DFT results

Q: What does r2SCAN give for L21 ErAu₂In?
A: The mean Bader charge (Er) is 1.71 e, the mean Bader charge (Au) is -1.08 e and the mean Bader charge (In) is 0.45 e.

Task: estimate the r2SCAN result for monoclinic SrAgScS₃ (space group P2₁/m).
Answer: mean Bader charge (Ag) 0.22 e, mean Bader charge (Sr) 1.56 e, mean Bader charge (Sc) 1.87 e and mean Bader charge (S) -1.22 e

Q: What does r2SCAN+U give for BaCu2F6 (space group C2/m)?
A: The mean Bader charge (Ba) is 1.77 e, the mean Bader charge (Cu) is 1.43 e and the mean Bader charge (F) is -0.77 e.

Task: estimate the r2SCAN result for LuAg2ScO4 (space group P-3m1).
Answer: mean Bader charge (Ag) 0.51 e, mean Bader charge (Lu) 2.17 e, mean Bader charge (Sc) 2.11 e and mean Bader charge (O) -1.32 e

Q: What does r2SCAN give for tetragonal Li₂CuSn₂ (space group I4₁/amd)?
A: The mean Bader charge (Li) is 0.86 e, the mean Bader charge (Cu) is -0.62 e and the mean Bader charge (Sn) is -0.55 e.

Q: What does r2SCAN give for Ba2Ta5O9 (space group P4/mmm)?
A: The mean Bader charge (Ba) is 1.59 e, the mean Bader charge (Ta) is 1.81 e and the mean Bader charge (O) is -1.36 e.

Q: What does r2SCAN give for SrLa4Si3O13 (space group P63)?
A: The mean Bader charge (Sr) is 1.65 e, the mean Bader charge (La) is 2.23 e, the mean Bader charge (Si) is 3.30 e and the mean Bader charge (O) is -1.57 e.

Task: estimate the r2SCAN+rVV10 result for monoclinic Cs₃RbTl₂I₆ (space group C2/m).
Answer: mean Bader charge (Cs) 0.81 e, mean Bader charge (Rb) 0.82 e, mean Bader charge (Tl) 0.61 e and mean Bader charge (I) -0.74 e

Task: estimate the r2SCAN result for orthorhombic SrPdP₂ (space group Cmcm).
Answer: mean Bader charge (Sr) 1.43 e, mean Bader charge (Pd) -0.29 e and mean Bader charge (P) -0.57 e

Task: estimate the r2SCAN result for CuSbTe (space group P213).
Answer: mean Bader charge (Cu) 0.08 e, mean Bader charge (Sb) 0.24 e and mean Bader charge (Te) -0.32 e

Q: What does r2SCAN give for trigonal Cu₈In₃Sn (space group P3m1)?
A: The mean Bader charge (Cu) is -0.18 e, the mean Bader charge (In) is 0.40 e and the mean Bader charge (Sn) is 0.22 e.

Task: estimate the r2SCAN result for Mn2AlC (space group P63/mmc).
Answer: mean Bader charge (Mn) 0.51 e, mean Bader charge (Al) 0.33 e and mean Bader charge (C) -1.34 e

Task: estimate the r2SCAN result for orthorhombic TiFe₆Si₅ (space group Immm).
Answer: mean Bader charge (Ti) 1.35 e, mean Bader charge (Fe) -0.53 e and mean Bader charge (Si) 0.36 e

Q: What does r2SCAN give for tetragonal La₂Ni₃CuAs₄ (space group P-4m2)?
A: The mean Bader charge (La) is 1.58 e, the mean Bader charge (Ni) is -0.14 e, the mean Bader charge (Cu) is 0.06 e and the mean Bader charge (As) is -0.70 e.

Task: estimate the r2SCAN result for tetragonal NH₄Sb₄F₁₃ (space group I-4).
Answer: mean Bader charge (N) -1.12 e, mean Bader charge (H) 0.51 e, mean Bader charge (Sb) 2.25 e and mean Bader charge (F) -0.76 e

Task: estimate the r2SCAN result for trigonal Ca₃Pt₉GeB₂ (space group P-3m1).
Answer: mean Bader charge (Ca) 1.44 e, mean Bader charge (Pt) -0.60 e, mean Bader charge (Ge) 0.48 e and mean Bader charge (B) 0.28 e

Task: estimate the r2SCAN+rVV10 result for orthorhombic K₂LiPbBr₅ (space group Cmc2₁).
Answer: mean Bader charge (K) 0.85 e, mean Bader charge (Li) 0.90 e, mean Bader charge (Pb) 1.18 e and mean Bader charge (Br) -0.76 e

Task: estimate the r2SCAN result for Hf4Ir2Cu3 (space group P-3m1).
Answer: mean Bader charge (Hf) 1.57 e, mean Bader charge (Ir) -2.27 e and mean Bader charge (Cu) -0.58 e

Task: estimate the r2SCAN result for cubic Mn₅Co₂₄ (space group I-43m).
Answer: mean Bader charge (Mn) 0.62 e and mean Bader charge (Co) -0.13 e

Q: What does r2SCAN give for monoclinic LaSiP₃ (space group P2₁/c)?
A: The mean Bader charge (La) is 1.76 e, the mean Bader charge (Si) is 2.06 e and the mean Bader charge (P) is -1.28 e.

Task: estimate the r2SCAN result for monoclinic CaGaO₂Br (space group C2/m).
Answer: mean Bader charge (Ca) 1.59 e, mean Bader charge (Ga) 1.94 e, mean Bader charge (O) -1.37 e and mean Bader charge (Br) -0.80 e

Task: estimate the r2SCAN+rVV10 result for Li2PbSnCl6 (space group R3).
Answer: mean Bader charge (Li) 0.91 e, mean Bader charge (Pb) 1.35 e, mean Bader charge (Sn) 1.35 e and mean Bader charge (Cl) -0.75 e

Task: estimate the r2SCAN result for TaPdAl (space group I4mm).
Answer: mean Bader charge (Ta) 0.20 e, mean Bader charge (Pd) -1.44 e and mean Bader charge (Al) 1.24 e

Task: estimate the r2SCAN+rVV10 result for triclinic C₁₃H₁₂Cl₃N₃Zn (space group P-1).
Answer: mean Bader charge (N) -1.29 e, mean Bader charge (H) 0.25 e, mean Bader charge (Zn) 1.17 e, mean Bader charge (C) 0.14 e and mean Bader charge (Cl) -0.69 e

Q: What does r2SCAN+U+rVV10 give for CuAsF5 (space group C2/c)?
A: The mean Bader charge (Cu) is 1.46 e, the mean Bader charge (As) is 2.09 e and the mean Bader charge (F) is -0.71 e.

Q: What does r2SCAN give for orthorhombic Mg₃Ir₈B₆ (space group Fmmm)?
A: The mean Bader charge (Mg) is 1.68 e, the mean Bader charge (Ir) is -0.74 e and the mean Bader charge (B) is 0.15 e.

Task: estimate the r2SCAN result for cubic CrMn₂Ru (space group Fm-3m).
Answer: mean Bader charge (Cr) 0.40 e, mean Bader charge (Mn) 0.37 e and mean Bader charge (Ru) -1.13 e

Task: estimate the r2SCAN+rVV10 result for cubic BaRh₄Bi₁₂ (space group Im-3).
Answer: mean Bader charge (Ba) 1.23 e, mean Bader charge (Rh) -0.59 e and mean Bader charge (Bi) 0.09 e

Task: estimate the r2SCAN result for tetragonal La₂Pt₄CuSn₃ (space group P-4m2).
Answer: mean Bader charge (La) 1.67 e, mean Bader charge (Pt) -1.24 e, mean Bader charge (Cu) 0.09 e and mean Bader charge (Sn) 0.50 e

Q: What does r2SCAN give for trigonal BaV₂SiO₈ (space group P-3)?
A: The mean Bader charge (Ba) is 1.69 e, the mean Bader charge (V) is 2.28 e, the mean Bader charge (Si) is 3.36 e and the mean Bader charge (O) is -1.20 e.

Q: What does r2SCAN give for orthorhombic SrCaCuGe₃ (space group Fmmm)?
A: The mean Bader charge (Sr) is 1.37 e, the mean Bader charge (Ca) is 1.43 e, the mean Bader charge (Cu) is -0.40 e and the mean Bader charge (Ge) is -0.80 e.

Task: estimate the r2SCAN result for orthorhombic NiCu (space group Pmmn).
Answer: mean Bader charge (Ni) -0.02 e and mean Bader charge (Cu) 0.02 e